DFT results

MgRh2In (P4/mmm) / rev-vdW-DF2 / density of states within about 0.2 eV of the Fermi level 0.361 states/eV per atom / mean Fermi velocity 6.245 10⁵ m/s
Co2Fe (C2/c) / HSE06 / density of states within about 0.2 eV of the Fermi level 0.308 states/eV per atom / spin polarisation near the Fermi level -28.27 % / largest spin moment on one atom 3.268 μB
Fe2CoGe (P4/mmm), biaxially strained by +0.5% in the (100) plane / HSE06 / density of states within about 0.2 eV of the Fermi level 0.270 states/eV per atom / spin polarisation near the Fermi level -13.21 % / largest spin moment on one atom 3.220 μB / energy relative to the unstrained cell 0.309 meV/atom / mean in-plane stress, positive in tension 0.925 GPa
Ti3N2 (R-3c) / r2SCAN+D3(BJ) / density of states within about 0.2 eV of the Fermi level 0.397 states/eV per atom
Mg2ScPd3 (P4/mmm), +3% axial strain along [110] at fixed cross-section / LDA / density of states within about 0.2 eV of the Fermi level 0.477 states/eV per atom
Ti3In (I4/mmm), +2% axial strain along [001] at fixed cross-section / PBEsol / density of states within about 0.2 eV of the Fermi level 0.969 states/eV per atom / mean Fermi velocity 2.394 10⁵ m/s / energy relative to the unstrained cell 3.876 meV/atom / uniaxial stress, positive in tension 3.399 GPa
Mg3SnS4 (P4/mmm), [100]–[001] shear strain: +3.6% / r2SCAN+SOC / density of states within about 0.2 eV of the Fermi level 0.018 states/eV per atom / energy relative to the unstrained cell 3.034 meV/atom / shear stress 1.374 GPa
V4ReMo3 (Fmmm) / r²SCAN / density of states within about 0.2 eV of the Fermi level 0.644 states/eV per atom
ZnAu2Sn (Fm-3m) / r2SCAN+rVV10 / density of states within about 0.2 eV of the Fermi level 0.373 states/eV per atom / mean Fermi velocity 11.82 10⁵ m/s
NbVAu2 (P4/mmm), under biaxial strain of +1.5% in the (110) plane, other dimensions fixed / LDA / density of states within about 0.2 eV of the Fermi level 1.194 states/eV per atom / mean Fermi velocity 3.316 10⁵ m/s
Hf2SSe2Te (P3m1) / LDA / density of states within about 0.2 eV of the Fermi level 0.232 states/eV per atom
SrLaPt2Ga2 (P-3m1) / AM05 / density of states within about 0.2 eV of the Fermi level 0.600 states/eV per atom